a-InGaZnO₄ cooled at a rate of 3 × 10¹² K/s, In atom (bonded to 6 O; 3.48 Å from the defect) at an O vacancy holding one H (charge -1; as H on metal; the missing O was bonded to 2 In and 1 Zn; nearest metals Zn at 1.4 Å, Ga at 1.5 Å, In at 2.4 Å, Zn at 2.9 Å and Zn at 3.5 Å) by DFT-r2SCAN (remark: such values missed their lab check, which had only other elements; a learned potential made the glass; metals trap two of the electrons, and in HSE06 such forms are almost never as stable as charge +1) -> quadrupole coupling C_Q of ¹¹⁵In -127 MHz, field-gradient asymmetry η 0.52